crystal, symmetry, case, theory, remark, result, measured
ScAl4P3Se3, Pmm2, -, evGW0@r²SCAN, -, computed smallest valence-to-conduction band gap at the same k-point 1.863 eV, -
KSnFI2, No. 11, -, HSE06+D3(BJ), -, computed smallest valence-to-conduction band gap at the same k-point 3.256 eV; hole conductivity effective mass (directional harmonic mean) 0.835 m₀; isotropic shear modulus μ (Hill approximation) 10.96 GPa; Young's modulus (Voigt–Reuss–Hill average) 27.20 GPa; VRH Poisson's ratio 0.241, -
Rb2La2SSe3, P3m1, on the lattice of Cs2La2SSe3, DD-r²SCANH, -, computed smallest valence-to-conduction band gap at the same k-point 4.229 eV, -
1T-stannic selenide, No. 164, under 1 GPa pressure, rVV10, doubtful: the gap is so narrow that the bands may be crossed or inverted, computed smallest valence-to-conduction band gap at the same k-point 0.275 eV, "SnSe2 (CdI2 type (C6), P-3m1) at ambient pressure: smallest direct gap = 1.62 eV (direct transition, optical absorption)"